Calculated properties

compound	case	theory	remark	common logarithm of the fraction of sites occupied by the intact molecule at equilibrium at 250 °C, disregarding reactions
bare Ru(0001)	dichlorobis(cyclopentadienyl)hafnium adsorbed on a full inhibitor layer of aniline (bound by aniline → C6H6N* + ½ H2; 1.9 per nm²), 1.57 nm² cell, gas at 10 Pa	transition-state theory on r2SCAN+rVV10	not checked against measurements; with estimated vibrations	-3.5